Sc5Ag4Sn in P4/mmm was studied in r2SCAN, where its lattice constant a equals 3.428 Å, its lattice constant c equals 17.41 Å, its density equals 6.288 g/cm³, its mean distance to the nearest neighbour equals 2.967 Å and its mean distance from Sn to its 8 nearest neighbours equals 3.085 Å.

Within r2SCAN, a Ni substitutional on Al (Ni_Al) in C15 YbAl2 (1 in 16) is found to have a lattice constant a of 7.773 Å, a mean distance from the doped site to its 6 nearest neighbours of 2.612 Å and a change in volume per atom of -1.972 %.